r²SCAN+U run on CaMg30MnO32 (P4/mmm, tetragonal) finished: C11 = 302 GPa, C12 = 94.8 GPa, C13 = 94.8 GPa, C33 = 302 GPa, C44 = 147 GPa, C66 = 147 GPa
r²SCAN+rVV10 run on PbO (lead monoxide) (Pnma, orthorhombic) finished: C44 = 1.8 GPa, C55 = 8.3 GPa, C66 = 8.7 GPa